Simulation summary

With PET-OMat-S (machine-learned potential), we obtain for Ir2Cu2Pd intermetallic (#166) an elastic constant C44 of 73.57 GPa, a Poisson's ratio (Hill average) of 0.304, a longitudinal speed of sound in a polycrystal of 4.773 km/s, a transverse speed of sound in a polycrystal of 2.534 km/s and an elastic Debye temperature of 351.6 K.

Calculations on LiYS2 (lithium yttrium sulfide) (#122) with PET-OMat-S (machine-learned potential) yield an elastic constant C44 of 12.62 GPa and a Poisson's ratio (Hill average) of 0.396.

With rVV10, we obtain for NaCdI3 (sodium cadmium iodide) (#12) (lattice parameters set to AgCdI3 values) a lowest optical phonon at the zone centre (negative if imaginary) of -32.10 cm⁻¹.

Calculations on Rb2LiTcO4 (I-4) with r2SCAN meta-GGA yield a density of 4.232 g/cm³, a mean distance to the nearest neighbour of 2.116 Å, a lattice constant a of 6.056 Å, a lattice constant c of 7.271 Å and a mean distance from the Li site to its 4 nearest neighbours of 2.001 Å.